First-principles data

[r2SCAN+rVV10] orthorhombic (Pca2_1) Hf0.5Zr0.5O2(001) ferroelectric capacitor with Hf(0001) electrodes at zero bias, 8 cation planes thick, ordered alloy, hcp Hf strained to fit the film, abrupt single-domain model, polarization counted from cubic fluorite, at the interface that the polarization points toward (remark: not checked against measurements; the electrode is strained by up to 5.1%): area-normalised count of contacts from film oxygen to electrode hafnium = 12.6 per nm², min. contact length (film O to electrode Hf) = 2.10 angstrom, mean contact distance d(O_film–Hf_electrode) = 2.20 angstrom, area-normalised count of contacts from film zirconium to electrode hafnium = 16.4 per nm², min. contact length (film Zr to electrode Hf) = 2.96 angstrom, mean contact distance d(Zr_film–Hf_electrode) = 3.47 angstrom